Calculated properties

We ran HSE06 on Cs2V2TeSSe4 (#1) and found that its V/N is 32.9 A^3/atom.